{"compound": "GaCl2I", "space_group": "C2/m", "system": "at 1.5 GPa", "method": "HSE06+D3", "lowest optical phonon at the zone centre (negative if imaginary) [cm⁻¹]": 33.60}